First-principles data

SevenNet-l3i5 (machine-learned potential) gives MnCoPtAl (space group F-43m) a lowest optical phonon at the zone centre (negative if imaginary) of 53.20 cm⁻¹. Tersoff (force field) gives ordered Si0.4Ge0.6 (space group R3m) (at 1.5 GPa) a volume of 21.2 Å³ per atom.